According to SCAN, Zr4Pt7Ge6 in Im-3m (at 10 GPa) has a density of states N(E) averaged over approximately EF ± 0.4 eV of 0.689 states/eV per atom.
At the PBEsol level, monoclinic Ce1 P4 Rh4 Y3 in C2, No. 5 (biaxial ε∥ = +2%, (001) plane) (remark: doubtful: the average over energy may be far from the value at the Fermi level itself, and can even change the other way) shows a density of states N(E) averaged over approximately EF ± 0.4 eV of 0.951 states/eV per atom.
At the r2SCAN+rVV10 level, tetragonal Bi5 Cu4 Y2 in I4/mmm, No. 139 (constrained to the Y2Cu4Sb5 lattice) shows a density of states N(E) averaged over approximately EF ± 0.4 eV of 0.270 states/eV per atom.
According to r2SCAN, cubic Cu4 Ni1 Pt3 Sc4 Sn4 in P-43m, No. 215 ((001)-plane biaxial strain: +3%, cell clamped out of plane) has a density of states N(E) averaged over approximately EF ± 0.4 eV of 0.356 states/eV per atom and a mean in-plane normal stress in the tension-positive convention of 6.885 GPa.
According to PBEsol, orthorhombic Sc1 Se2 in Pmmn, No. 59 has a density of states N(E) averaged over approximately EF ± 0.4 eV of 0.190 states/eV per atom.
According to r2SCAN, monoclinic As3 Nb4 P1 Rh4 in Pm, No. 6 has a density of states N(E) averaged over approximately EF ± 0.4 eV of 0.593 states/eV per atom.
According to r2SCAN, monoclinic Ga5 Ir2 in C2/c, No. 15 (-2% strain applied along the [010] axis) has a density of states N(E) averaged over approximately EF ± 0.4 eV of 0.167 states/eV per atom, an energy difference ΔE with respect to the unstrained lattice of 3.847 meV atom⁻¹ and a longitudinal stress in uniaxial tension (+) or compression (−) of -3.804 GPa.
According to mBEEF, monoclinic Au8 Fe3 in C2/m, No. 12 (AFM, alternating (010) planes) has a density of states N(E) averaged over approximately EF ± 0.4 eV of 0.549 states/eV per atom and a highest spin magnetic moment among all atomic sites of 3.363 μB.
According to PBEsol, tetragonal Bi1 Ca4 N2 Sb1 Zn2 in I4/mmm, No. 139 has a density of states N(E) averaged over approximately EF ± 0.4 eV of 0.123 states/eV per atom.
According to LDA+SOC, tetragonal Pd2 Pu1 Si2 in I4/mmm, No. 139 (biaxial ε∥ = +0.8%, (110) plane) has a density of states N(E) averaged over approximately EF ± 0.4 eV of 1.381 states/eV per atom, a highest spin magnetic moment among all atomic sites of 4.439 μB and a largest orbital moment magnitude on any atom of 2.785 μB.
According to LDA, monoclinic O8 V3 W1 in P2/m, No. 10 has a density of states N(E) averaged over approximately EF ± 0.4 eV of 0.564 states/eV per atom, a near-EF spin polarization of 41.80 % and a highest spin magnetic moment among all atomic sites of 0.983 μB.
According to r2SCAN, tetragonal Al1 Co1 Li1 Nb1 in P4/nmm, No. 129 has a density of states N(E) averaged over approximately EF ± 0.4 eV of 0.658 states/eV per atom.